Computed values

Formula & Space group & Case & Method & Remark & Vertical emission energy for recombination of a valence band hole with the defect in charge state -2 [eV] \\
\hline
monoclinic HfO2 & P21/c & Ba on Hf's site next to a vacancy of O, on the O site with 3 Hf neighbours at a mean 2.08 Å, net spin 1 μB at charge -1 and 0 μB at charge -2 & HISS & the host also self-traps holes; such values missed their lab check & 4.82 \\